wurtzite AlN in P6₃mc, Si–Mg defect pair (Si_Al–Mg_Al), charge state 0 by r²SCAN (remark: such values missed their lab check) → initial-state N 1s core-level shift ΔEB with respect to the perfect crystal for the atom at 1.1 Å from the defect centre 0.14 eV, initial-state EB(defective) − EB(pristine) for N 1s, averaged over 2 atoms 2.4 Å from the defect center 0.79 eV, initial-state ΔEB(N 1s), defective minus perfect crystal, for a single atom 2.6 Å from the defect centre (lower signed value of 2 site types there) -0.77 eV, initial-state ΔEB(N 1s) w.r.t. perfect crystal (one atom at r = 2.6 Å from defect center, higher-valued of 2 site types at this r) -0.64 eV, initial-state N 1s core-level shift ΔEB with respect to the perfect crystal for the atom at 3.2 Å from the defect centre 0.75 eV, initial-state ΔEB(N 1s), defective minus perfect crystal, for a single atom 3.4 Å from the defect centre (lower signed value of 2 site types there) -0.77 eV
orthorhombic Si₂N₂O in Cmc2₁, N–C defect pair (N_O–C_N), charge state +2 by r²SCAN (remark: such values missed their lab check) → initial-state ΔEB(N 1s), defective minus perfect crystal, for a single atom 3.4 Å from the defect centre (lower signed value of 2 site types there) 1.43 eV, initial-state ΔEB(N 1s) w.r.t. perfect crystal (one atom at r = 3.4 Å from defect center, higher-valued of 2 site types at this r) 2.23 eV, initial-state N 1s core-level shift ΔEB with respect to the perfect crystal for the atom at 3.6 Å from the defect centre 1.44 eV, initial-state N 1s core-level shift ΔEB with respect to the perfect crystal for the atom at 3.7 Å from the defect centre 1.33 eV, initial-state N 1s core-level shift ΔEB with respect to the perfect crystal for the atom at 3.9 Å from the defect centre 1.90 eV, initial-state O 1s core-level shift ΔEB with respect to the perfect crystal for the atom at 4.1 Å from the defect centre 2.24 eV
wurtzite GaN in P63mc, Ag on Ga's site, charge -2 by r²SCAN (remark: such values missed their lab check) → initial-state N 1s core-level shift ΔEB with respect to the perfect crystal for the atom at 2.2 Å from the defect centre -1.60 eV, initial-state EB(defective) − EB(pristine) for N 1s, averaged over 3 atoms 2.3 Å from the defect center -1.70 eV
h-BN, N–C defect pair (N_B–C_B), expt. lattice, Q = -1 by r²SCAN (remark: such values missed their lab check) → initial-state N 1s core-level shift ΔEB with respect to the perfect crystal for the atom at 1.2 Å from the defect centre -1.90 eV, initial-state N 1s core-level shift ΔEB with respect to the perfect crystal for the atom at 1.5 Å from the defect centre -1.21 eV, initial-state N 1s core-level shift ΔEB with respect to the perfect crystal for the atom at 1.8 Å from the defect centre -0.47 eV, initial-state N 1s core-level shift ΔEB with respect to the perfect crystal for the atom at 1.9 Å from the defect centre 0.13 eV, initial-state N 1s core-level shift ΔEB with respect to the perfect crystal for the atom at 2.5 Å from the defect centre -0.59 eV, initial-state N 1s core-level shift ΔEB with respect to the perfect crystal for the atom at 2.8 Å from the defect centre 0.09 eV